First-principles data

| compound | system | theory | remark | result |
|---|---|---|---|---|
| (101) surface of α-cristobalite SiO2 with 4.9 single Si-OH groups per nm² | reaction Ru(tmm)(CO)3 → Ru(tmm)(CO)2* + CO (Ru(tmm)(CO)3 = tricarbonyl(trimethylenemethane)ruthenium) at a full inhibitor layer of (dimethylamino)trimethylsilane (bound by SiMe3(NMe2) + H* → SiC3H9* + C2H7N; 2.5 per nm²), 1.63 nm² supercell, gas pressure 10 Pa | transition-state theory on optB88-vdW//r²SCAN+rVV10 | not checked against measurements; with estimated vibrations | log10(net TOF / s⁻¹) at 150 °C, without competing reactions -23.5; log10(net TOF / s⁻¹) at 250 °C, without competing reactions -19.1; log10(net TOF / s⁻¹) at 350 °C, without competing reactions -16.0 |
| bare W(110) | methoxo(methyl)bis(methylcyclopentadienyl)hafnium adsorbed on a full inhibitor layer of butanethiol (bound by BuSH → C4H9S* + ½ H2; 6.1 per nm²), less one molecule per cell,, 1.48 nm² cell | transition-state theory on rev-vdW-DF2//r²SCAN+rVV10 | not checked against measurements; the reference layer relaxed to a lower form; with estimated vibrations | decadic logarithm of the molecular desorption rate constant in s⁻¹ at 150 °C 12.5 |
| hydroxylated monoclinic HfO2(-111), with 2.3 terminal OH and 2.3 bridging OH per nm² | reaction Hf(NMe2)4 → Hf(NMe2)3* + NMe2* (Hf(NMe2)4 = tetrakis(dimethylamido)hafnium) at a full inhibitor layer of (dimethylamino)trimethylsilane (bound by SiMe3(NMe2) + H* → SiC3H9* + C2H7N; 3.1 per nm²), 1.31 nm² cell, gas at 10 Pa | transition-state theory on rev-vdW-DF2//r²SCAN+rVV10 | not checked against measurements; from a constrained structure, not a true saddle; the final products' energy is unknown; with estimated vibrations | log10(net TOF / s⁻¹) at 150 °C, without competing reactions -61.3; log10(net TOF / s⁻¹) at 250 °C, without competing reactions -51.2; log10(net TOF / s⁻¹) at 350 °C, without competing reactions -44.4 |
| a-Al2O3 with an OH site density of 7.2 sites/nm² | GaCl3 adsorbed on a full inhibitor layer of (dimethylamino)trimethylsilane (bound by SiMe3(NMe2) + H* → SiC3H9* + C2H7N; 2.7 per nm²), less one molecule per cell,, 1.11 nm² periodic slab model | transition-state theory on r²SCAN+rVV10 | not checked against measurements; one patch of a glass that a learned potential made; the slab has a lower form; with estimated vibrations | decadic logarithm of the molecular desorption rate constant in s⁻¹ at 150 °C -7.3; decadic logarithm of the molecular desorption rate constant in s⁻¹ at 250 °C -2.4; decadic logarithm of the molecular desorption rate constant in s⁻¹ at 350 °C 0.9 |
| pristine TiN(100) | reaction Ru(acac)2(CO)2 → C12H13O6Ru* + H* (by C-H scission, with the H going to the surface's N; Ru(acac)2(CO)2 = bis(acetylacetonato)dicarbonylruthenium), 1.78 nm² periodic slab model | optB88-vdW//r²SCAN+rVV10 | not checked against measurements | ΔE_r for forming the adsorbed products from the non-interacting reactants, with the surface annealed -2.55 eV |
| bare (0001) face of ruthenium | reaction C4H11OSi* + H2 → SiMe3(OMe) + H* at a full inhibitor layer of methoxytrimethylsilane (bound by SiMe3(OMe) → SiC4H11O* + ½ H2; 2.5 per nm²), 1.57 nm² supercell, gas pressure 10 Pa | transition-state theory on r²SCAN+rVV10 | this method missed its lab check on layers' densities and losses; a barrierless path may exist; a higher saddle may lie on the way; some of the layer's molecules broke further as it was packed; the loss may only thin the layer | log10(net TOF / s⁻¹) at 150 °C, without competing reactions -1.2; log10(net TOF / s⁻¹) at 250 °C, without competing reactions 1.4; log10(net TOF / s⁻¹) at 350 °C, without competing reactions 2.3; log10(net TOF / s⁻¹) at 450 °C, without competing reactions 2.5 |
| (0001) surface of β-Si3N4 bearing 6.0 Si-H bonds and 6.0 NH groups per square nanometer | reaction Si-H* + Ru(dmbd)(CO)3 → Si-Ru(CO)3(dmbd·H)* (Ru(dmbd)(CO)3 = tricarbonyl(2,3-dimethylbutadiene)ruthenium), 1.50 nm² supercell, gas pressure 10 Pa | transition-state theory on rev-vdW-DF2//r²SCAN+rVV10 | this method missed its lab check on sticking probabilities; with estimated vibrations | log10(k/s⁻¹) from the adsorbed state at 250 °C -5.4 |
| bare Cu(111) | bis(ethylcyclopentadienyl)ruthenium adsorbed on a full inhibitor layer of 1,3-diisopropylimidazol-2-ylidene (bound by IiPr → IiPr*; 1.3 per nm²), less one molecule per cell,, 1.48 nm² cell | transition-state theory on optB88-vdW//r²SCAN+rVV10 | not checked against measurements; with estimated vibrations | activation energy for molecular desorption from the Arrhenius equation at 250 °C 1.25 eV; decadic logarithm of the molecular desorption rate constant in s⁻¹ at 150 °C 3.3; decadic logarithm of the molecular desorption rate constant in s⁻¹ at 250 °C 6.2; decadic logarithm of the molecular desorption rate constant in s⁻¹ at 350 °C 8.1 |
| Si0.5Ge0.5(100) with Si–Ge dimers each carrying OH on the Si and H on the Ge, the OH alternating sides along the row | reaction Ge-H* + MoCl5 → Ge-MoCl4* + HCl at a full inhibitor layer of (dimethylamino)trimethylsilane (bound by SiMe3(NMe2) + H* → SiC3H9* + C2H7N; 3.3 per nm²), less one molecule per cell,, 1.22 nm² supercell, gas pressure 10 Pa | transition-state theory on rev-vdW-DF2//r²SCAN+rVV10 | not checked against measurements; an electron may have moved between the precursor and the surface; from a constrained structure, not a true saddle; one random arrangement of the alloy; with estimated vibrations | log10(net TOF / s⁻¹) at 250 °C, without competing reactions -8.6; log10(net TOF / s⁻¹) at 400 °C, without competing reactions -6.7; log10(net TOF / s⁻¹) at 550 °C, without competing reactions -5.5 |
| amorphous MoO3 with 4.1 OH per nm² (a model of molybdenum's native oxide) | reaction O-[C4H12NSi]* + Ru(EtCp)2 → O-Ru(EtCp)* + [C4H12NSi]EtCp (Ru(EtCp)2 = bis(ethylcyclopentadienyl)ruthenium) at a full inhibitor layer of bis(dimethylamino)dimethylsilane (bound by SiMe2(NMe2)2 + H* → SiC4H12N* + C2H7N; 2.0 per nm²), 1.46 nm² cell, gas at 10 Pa | transition-state theory on rev-vdW-DF2//r²SCAN+rVV10 | not checked against measurements; a structure isn't fully relaxed; from a constrained structure, not a true saddle; one patch of a glass that a learned potential made; with estimated vibrations | log10(net TOF / s⁻¹) at 150 °C, without competing reactions -30.6; log10(net TOF / s⁻¹) at 250 °C, without competing reactions -24.9; log10(net TOF / s⁻¹) at 350 °C, without competing reactions -21.0 |
| wurtzite CoO(0001) with 5.7 bridging OH per nm² (a model of cobalt's native oxide), carrying the product of O-H* + Mo(NtBu)2(NMe2)2 → O-Mo(NtBu)2(NMe2)* + HNMe2 | reaction Mo(NtBu)2(NMe2)* + H2 → MoH(NtBu)(NHtBu)(NMe2)*, 1.40 nm² periodic slab model | HSE06-D3(BJ)//r²SCAN+rVV10 | not checked against measurements; the reference surface relaxed to a lower form | activation energy from the adsorbed state 1.16 eV; E_TS relative to the separated reactants 1.07 eV; final-state energy with products adsorbed, relative to reactants at infinite separation -0.22 eV |
| bare (110) face of molybdenum | reaction MoCl5 → MoCl4* + Cl* at a full inhibitor layer of benzenethiol (bound by PhSH → C6H5S* + ½ H2; 2.0 per nm²), less one molecule per cell,, 1.54 nm² supercell, gas pressure 10 Pa | transition-state theory on rev-vdW-DF2//r²SCAN+rVV10 | not checked against measurements; its electronic state is in doubt; the product can fall back, so it assumes a further step that takes 1 s; with estimated vibrations | log10(net TOF / s⁻¹) at 250 °C, without competing reactions 1.1; log10(net TOF / s⁻¹) at 400 °C, without competing reactions 0.8; log10(net TOF / s⁻¹) at 550 °C, without competing reactions 0.7 |
| dimerized Si(100)-(2×1) slab bearing one NH2 per dimer along one side of the row and one H per dimer along the other | reaction Si-H* + MoCl5 → Si-Cl* + MoHCl4 at a full inhibitor layer of butanethiol (bound by BuSH + NH2* → C4H9S* + NH3; 3.4 per nm²), less one molecule per cell,, 1.18 nm² periodic slab model | rev-vdW-DF2//r²SCAN+rVV10 | not checked against measurements; an electron may have moved between the precursor and the surface | E_TS relative to the separated reactants -0.18 eV; activation energy from the adsorbed state 0.94 eV; shift of the transition-state energy by the inhibitor, inhibited less uninhibited surface, each at its best site 0.36 eV |
| bare (0001) face of cobalt | bis(ethylcyclopentadienyl)ruthenium adsorbed on a full inhibitor layer of trimethoxy(propyl)silane (bound by Si(nPr)(OMe)3 → SiC6H15O3* + ½ H2; 1.4 per nm²), less one molecule per cell,, 1.47 nm² periodic slab model | transition-state theory on r²SCAN+rVV10 | not checked against measurements; with estimated vibrations | activation energy for molecular desorption from the Arrhenius equation at 250 °C 1.30 eV; log10 of the prefactor of molecular desorption in s⁻¹ at 250 °C 18.2; decadic logarithm of the molecular desorption rate constant in s⁻¹ at 150 °C 2.7; decadic logarithm of the molecular desorption rate constant in s⁻¹ at 250 °C 5.7; decadic logarithm of the molecular desorption rate constant in s⁻¹ at 350 °C 7.7 |
| pristine NiAl(110) | reaction Ru(tmm)(CO)3 → C7H5O3Ru* + H* (by C-H scission; Ru(tmm)(CO)3 = tricarbonyl(trimethylenemethane)ruthenium), 0.92 nm² supercell, gas pressure 10 Pa | transition-state theory on rev-vdW-DF2//r²SCAN+rVV10 | this method missed its lab check on sticking probabilities; a higher saddle may lie on the way; assumes that the H is carried off; the adsorbed molecule has a nearly broken bond; with estimated vibrations | log10(net TOF / s⁻¹) at 150 °C, without competing reactions 4.0; log10(net TOF / s⁻¹) at 250 °C, without competing reactions 3.1; log10(net TOF / s⁻¹) at 350 °C, without competing reactions 2.3; log10(net TOF / s⁻¹) at 450 °C, without competing reactions 1.8 |